Computed values

Calculations on TiP-type HfAs (P63/mmc) (r2SCAN structure) with r2SCAN + Boltzmann transport with a constant mean free path (remark: this method missed its lab check) yield an ordinary R_H at 295 K (H ∥ a, low-field limit, negative if electron-like) of -12.8 ×10⁻¹⁰ m³/C, a low-field ordinary R_H (295 K, H ∥ c) of -6.87 ×10⁻¹⁰ m³/C and an orientationally averaged weak-field ordinary Hall coefficient at 295 K of -10.8 ×10⁻¹⁰ m³/C.
Calculations on Lu2Ni12As7 (P-6) (r2SCAN structure) with PBEsol + Boltzmann transport with a constant relaxation time (remark: the same calculation in r2SCAN missed its lab check on Hall coefficients for a constant mean free path; so anisotropic that a polycrystal's value can lie far from the mean) yield an ordinary R_H at 295 K (H ∥ a, low-field limit, negative if electron-like) of 4.05 ×10⁻¹⁰ m³/C, a low-field ordinary R_H (295 K, H ∥ c) of 13.6 ×10⁻¹⁰ m³/C and an orientationally averaged weak-field ordinary Hall coefficient at 295 K of 7.24 ×10⁻¹⁰ m³/C.
With HSE06 + Boltzmann transport with a constant relaxation time, we obtain for YPd2Sn (Fm-3m) (r2SCAN structure) (remark: the same calculation in r2SCAN missed its lab check on Hall coefficients for a constant mean free path; the lattice has imaginary phonons at 295 K in one or more functionals) a normal Hall coefficient at 295 K (low field, negative for n-type conduction) of 3.46 ×10⁻¹⁰ m³/C.
Calculations on LiPt (P-6m2) with r2SCAN + Boltzmann transport with electron-phonon scattering (remark: this method missed its lab check on Hall coefficients for a constant mean free path; so anisotropic that a polycrystal's value can lie far from the mean) yield an ordinary R_H at 295 K (H ∥ a, low-field limit, negative if electron-like) of -1.10 ×10⁻¹⁰ m³/C, a low-field ordinary R_H (295 K, H ∥ c) of 2.19 ×10⁻¹⁰ m³/C and an orientationally averaged weak-field ordinary Hall coefficient at 295 K of -0.004 ×10⁻¹⁰ m³/C.
With r2SCAN + Boltzmann transport with a constant mean free path, we obtain for cubic Laves phase SrPd₂ (relaxed using the r2SCAN functional) (remark: this method missed its lab check; the mean Hall coefficient's sign depends on the scattering that is assumed) a normal Hall coefficient at 295 K (low field, negative for n-type conduction) of -17.0 ×10⁻¹⁰ m³/C.
Calculations on hexagonal TiRuP (P-62m) (relaxed using the r2SCAN functional) with LAK + Boltzmann transport with a constant relaxation time (remark: the same calculation in r2SCAN missed its lab check on Hall coefficients for a constant mean free path; a component's sign depends on the scattering that is assumed; so anisotropic that a polycrystal's value can lie far from the mean) yield an ordinary R_H at 295 K (H ∥ a, low-field limit, negative if electron-like) of -0.217 ×10⁻¹⁰ m³/C, a low-field ordinary R_H (295 K, H ∥ c) of 12.2 ×10⁻¹⁰ m³/C and an orientationally averaged weak-field ordinary Hall coefficient at 295 K of 3.93 ×10⁻¹⁰ m³/C.
Calculations on MoTe2 (P21/m) (r2SCAN structure, axes b < a < c) with r2SCAN + spin-orbit coupling + Boltzmann transport with a constant relaxation time (remark: the same calculation in r2SCAN missed its lab check on Hall coefficients for a constant mean free path; without dispersion, so weakly bound layers or chains may lie too far apart; its Fermi surface is small, so slight doping could change this greatly; so anisotropic that a polycrystal's value can lie far from the mean) yield an orientationally averaged weak-field ordinary Hall coefficient at 295 K of -114 ×10⁻¹⁰ m³/C.
With PBEsol + Boltzmann transport with a constant relaxation time, we obtain for Sc3OsC4 (Immm) (r2SCAN structure, axes a < b < c) (remark: the same calculation in r2SCAN missed its lab check on Hall coefficients for a constant mean free path; the mean Hall coefficient's sign depends on the scattering that is assumed; so anisotropic that a polycrystal's value can lie far from the mean) an ordinary R_H at 295 K (H ∥ a, low-field limit, negative if electron-like) of -0.037 ×10⁻¹⁰ m³/C, an initial slope dρ_H/dB of the ordinary Hall resistivity for B ∥ b at 295 K (negative if electron-like) of 1.08 ×10⁻¹⁰ m³/C, a low-field ordinary R_H (295 K, H ∥ c) of 0.081 ×10⁻¹⁰ m³/C and an orientationally averaged weak-field ordinary Hall coefficient at 295 K of 0.376 ×10⁻¹⁰ m³/C.